{"formula": "La2Ir(10-10)", "sg": "#164", "case": "film 14.6 angstroms in thickness", "xc": "DFT (r2SCAN)", "surface energy σ [J m-2]": 0.91}
{"formula": "Ti5IrGa2", "sg": "#139", "case": "Ga_Ti (q = 0) (next to 2 Ga, 4 Ir and 8 Ti), 32-atom supercell", "xc": "r2SCAN+SOC", "density of states N(E) averaged over approximately EF ± 0.4 eV [states/eV per atom]": 0.786}
{"formula": "NaP2SbS6", "sg": "P21", "case": "Ge substituting for P (site 1 of 2), 1 in 8", "xc": "DFT-PBEsol", "substitution energy E_sub [eV]": 1.12}
{"formula": "Cu4Al3", "sg": "#146", "xc": "DFT-PBEsol", "Debye temperature (elastic) [K]": 398.9}
{"formula": "NbAu2(10-10)", "sg": "#191", "case": "film 8.0 angstroms in thickness", "xc": "WC", "theoretical Eg [eV]": 0.00}
{"formula": "SnHgSe2", "sg": "#160", "case": "isolated sheet, layer number N = 1", "xc": "HISS", "remark": "doubtful", "VBM depth below vacuum [eV]": 5.28}
{"formula": "LiYCu2P2(10-10)", "sg": "#164", "case": "film 13.6 angstroms in thickness", "xc": "DFT-PBEsol", "density of states N(E) averaged over approximately EF ± 0.2 eV [states/eV per atom]": 0.127}
{"formula": "ω-titanium(10-11)", "case": "film 15.9 angstroms in thickness", "xc": "DFT (LDA)", "density of states N(E) averaged over approximately EF ± 0.2 eV [states/eV per atom]": 1.339}
{"formula": "VTi3C3N", "sg": "#160", "xc": "DFT-PBEsol", "volume per atom [A^3/atom]": 9.4}
{"formula": "MgZnSe2", "sg": "I-42d", "case": "(110) surface, 8.2 Å film", "xc": "DFT (LDA)", "VBM depth below vacuum [eV]": 6.19}
{"formula": "ordered In0.5Ga0.5AlO3", "sg": "#148", "case": "Sn_In, 1 of 4 replaced", "xc": "hybrid DFT (HSE06)", "theoretical width of the largest electronic gap close to EF [eV]": 4.305, "theoretical energy gap between occupied and unoccupied states [eV]": 0.000}
{"formula": "RuCoCu2Al5(010)", "sg": "#44", "case": "film 6.2 angstroms in thickness", "xc": "MS-PBEl", "remark": "doubtful: it includes the strain energy of another functional's geometry", "surface energy σ [J m-2]": 1.22}